Compound	Symmetry	System	Functional	Remark	Result	lab value
Au2GeSe3	Cc	-	r²SCAN	-	harmonic mean of the directional hole effective masses 0.758 m_e	-
TaAg2Cu3	P4mm	-	MACE-MPA-0 (machine-learned potential)	-	formation energy from the elements 0.1 eV per atom	-
W5Au	Cmmm	cell parameters taken from Ta5Au	GGA-PBEsol	-	D(E) averaged from about 0.2 eV below to about 0.2 eV above E_F 0.608 states/eV per atom	-
EuInAlGe2	P3m1	-	HSE	-	volume 25 Å³/atom	-
ScAu2Si2	I4/mmm	-	SevenNet-l3i5 (machine-learned potential)	-	volume 18 Å³/atom	-
Ta2W2Mo	C2/m	-	EAM (force field)	-	bulk modulus B_0 248 GPa	-
B2 CoFe	Pm-3m	-2.4% biaxial strain in the (110) plane	r2SCAN+SOC	-	D(E) averaged from about 0.2 eV below to about 0.2 eV above E_F 0.401 states/eV per atom; highest spin moment of any atom 2.997 μ_B; magnitude of the largest atomic orbital magnetic moment 0.058 μ_B	unstrained Fe0.5Co0.5 (B2, Pm-3m): ordered moment = 3 μB (for Fe, ordered alloy, approximate value, polarised neutron diffraction)
NbPd2Cu	P4/mmm	-	PET-OMat-S (machine-learned potential)	doubtful: the cell is unstable against strain in DFT	single-crystal elastic constant C44 6.50 GPa; Poisson's ratio ν_H in the Hill approximation 0.445; polycrystalline longitudinal elastic wave velocity v_l 4.153 km/s; aggregate shear-wave velocity V_S 1.310 km/s; θ_D^el 179.1 K	-